1. amorphous HfF4, reaction Hf* + 4 F* + 4 HNMe2(g) → Hf vacancy + Hf(NMe2)4(g) + 4 HF(g) at a top Hf atom (originally bonded to 6 F), surface area of 1.39 nm² per cell: rev-vdW-DF2//r2SCAN+rVV10 (remark: r2SCAN+rVV10 missed its lab check on which materials etch; one site of one small amorphous model) overall reaction energy per atom removed 6.79 eV
2. amorphous multicomponent oxide with In, Ga and Zn cations in a mole ratio of 3:2:1, O atom (bonded to 4 In; 3.16 Å from the defect) at an O vacancy holding one H (charge +1; as H on metal; the missing O was bonded to 2 In and 1 Ga; nearest metals In at 1.9 Å, In at 2.1 Å, Ga at 2.7 Å, Ga at 3.1 Å and Ga at 3.4 Å): LAK on r2SCAN geometries (remark: such values missed their lab check; a learned potential made the glass) quadrupole coupling C_Q of ¹⁷O -1.23 MHz
3. indium gallium zinc oxide (R3m), lithium-on-zinc substitution (Li_Zn), ordered model, q = -1: r²SCAN on-site force constant of Li (softest direction) 4.0 eV/Å², on-site force constant of Li (intermediate direction) 4.2 eV/Å², on-site force constant of Li (stiffest direction) 4.2 eV/Å²
4. α-AlF3 (01-12) surface with one additional AlF3 unit on it, ligand transfer F* + Hhfac → hfac* + HF, which hands hfac to the added Al atom (originally bonded to 5 F), surface area of 1.92 nm² per cell: ωB97M-V//r2SCAN+rVV10 (remark: not checked against measurements; the product has a lower form) reaction energy (from the separated reactants to the separated products) 0.51 eV, desorption energy of the gaseous product 0.33 eV
5. monoclinic hafnium oxide (P21/c), lutetium-lutetium pair (Lu_Hf–Lu_Hf), total spin moment of 1 μB in the -1 charge state and 0 μB in the -2 charge state, with a metastable structure in the -2 charge state: r²SCAN (remark: one charge is never the lowest (negative U); the pair isn't bound at some charges; the host also self-traps holes; such energies were too low in their lab check) vertical photoionization energy (hole release from charge -1) 0.94 eV
6. ScF3(100) at its fivefold site, reaction Sc* + 3 F* + 2 Hacnac(g) → Sc vacancy + ScF(acnac)2(g) + 2 HF(g) (acnac = 4-iminopent-2-en-2-olate) at a top Sc atom (originally bonded to 5 F), surface area of 1.62 nm² per cell: RPBE//r2SCAN+rVV10 (remark: r2SCAN+rVV10 missed its lab check on which materials etch; includes a rearrangement of the surface; the vacancy's form may be peculiar to r2SCAN+rVV10) overall reaction energy per atom removed 4.53 eV
7. amorphous multicomponent oxide with In, Ga and Zn cations in a mole ratio of 1:4:1, O atom (bonded to 2 In and 1 Ga; to 1 In and 2 Ga without the defect; 1.65 Å from the defect) at an O vacancy holding one H (charge +1; as H on metal; the missing O was bonded to 1 In and 2 Ga; nearest metals Ga at 2.0 Å, In at 2.1 Å, Ga at 2.2 Å, Ga at 3.1 Å and In at 3.6 Å): HSE06 on r2SCAN geometries (remark: such values missed their lab check; a learned potential made the glass) quadrupole coupling C_Q of ¹⁷O 5.60 MHz
8. OH/H-terminated GaN(10-10) (OH on every top Ga, H on every top N) with 2.0 OH nm⁻² exchanged for Br, surface area of 0.99 nm² per cell: HSE06//r2SCAN+rVV10 shift of the vacuum level from the unmodified surface (against the potential deep in the slab) 0.49 eV
9. conversion of one MoO2F2(g) with 3 CH3OH(g) to Mo(s), releasing 3 HCHO(g), 2 H2O(g) and 2 HF(g): CCSD(T) with measured sublimation enthalpies reaction enthalpy at 298 K 2.00 eV
10. short-circuited RuAl(001)/wz-Ga0.67Sc0.33N(0001)/RuAl(001) heterostructure with each electrode terminated by its Ru plane, t = 8 cation planes, ordered alloy with the scarcer cation in zigzag chains, RuAl (CsCl structure) with in-plane lattice set to the film's, uniformly polarized: RPBE on r2SCAN+rVV10 geometries (remark: the same calculation in r2SCAN+rVV10 missed its lab check; an interface reacted; includes any change in the interface's bonding) change in the electron barrier on polarization switching (pointing away from the electrode minus toward it) 0.53 eV
11. amorphous In-Ga-Zn oxide (In:Ga:Zn = 4:2:3), Ga atom (bonded to 4 O; 3.97 Å from the defect) at an O vacancy (charge +2; the missing O was bonded to 4 In; nearest metals In at 2.3 Å, In at 2.5 Å, In at 2.6 Å, Zn at 3.2 Å and In at 3.4 Å): r²SCAN (remark: not checked against measurements; a learned potential made the glass; without the cell's charged background, about 0.2 eV higher per unit of positive charge; with the core hole its sign may differ) initial-state Ga 1s binding-energy shift (relative to its element's mean in the defect-free film) -0.06 eV, initial-state Ga 1s binding-energy shift (relative to the same atom without the defect) -0.18 eV
12. platinum (Fm-3m), (311) cleavage, cleaved between atomic layers spaced 1.19 Å apart: r²SCAN (remark: a lower, probably false magnetic state was set aside) rigid separation energy (at a rigid opening of 0.15 Å) 0.131 J/m², rigid separation energy (at a rigid opening of 0.3 Å) 0.434 J/m², rigid separation energy (at a rigid opening of 0.45 Å) 0.818 J/m², rigid separation energy (at a rigid opening of 0.55 Å) 1.089 J/m², rigid separation energy (at a rigid opening of 0.6 Å) 1.226 J/m², rigid separation energy (at a rigid opening of 0.8 Å) 1.755 J/m²
13. one In atom on free-standing pristine monolayer 1H-WSe2, at 6% biaxial tension: RPBE on r2SCAN+rVV10 geometries (remark: the same calculation in r2SCAN+rVV10 missed its lab check) binding energy (at its deepest site, against the free atom, positive if bound) 0.92 eV, energy relative to the free atom (at the transition state for passing through) 2.37 eV
14. hydroxylated α-cristobalite SiO2(101) (single silanols, 4.9 OH/nm²), band of the C-C stretch of CH3 bonded to C (mixed with the antisymmetric N-C stretch of CH2 bonded to C and N; the highest in wavenumber of 3 such; one mode per cell) at the reacting site after the step O-H* + SiMe3(NEt2) → O-SiMe2(NEt2)* + CH4, in-plane cell area of 1.6 nm²: GGA-PBEsol (remark: the product may have lower forms) mean length of the stretching bonds 1.519 Å
15. amorphous multicomponent oxide with In, Ga and Zn cations in a mole ratio of 2:1:3, Zn atom (neighbours O at 1.88 and 1.94 Å; H at 1.66 Å; nearest metal Zn at 2.87 Å; 1.66 Å from the defect) at an O vacancy with one H 3.0 Å away (charge 0; as H on metal; the missing O was bonded to 2 In and 2 Zn; the metals nearest to the vacant site are In at 1.8 Å, Zn at 2.1 Å, Zn at 2.1 Å, Zn at 2.5 Å and Zn at 3.4 Å): r²SCAN (remark: not checked against measurements; a learned potential made the glass; the structure isn't a minimum in HSE06; the isotropic part lacks core polarization; this form is never the stable one in HSE06) isotropic ⁶⁷Zn hyperfine coupling 56.8 MHz, principal ⁶⁷Zn hyperfine value (smallest in size) 50.0 MHz, principal ⁶⁷Zn hyperfine value (middle in size) 52.9 MHz, principal ⁶⁷Zn hyperfine value (largest in size) 67.3 MHz
16. [TiO(H2O)5]²⁺ + C6H6O3 = [Ti(C6H5O3)(OH)(H2O)3]²⁺ + 2 H2O (aqueous), ligand, in any protonation state: maltolate: PBE0-D3(BJ)/SMD//B3LYP-D4 with 12 explicit outer waters (remark: not checked against measurements, and ωB97M-V/SMD's mean absolute error on binding constants is 2.5 log units) log10 of the equilibrium constant at 25 °C 8.2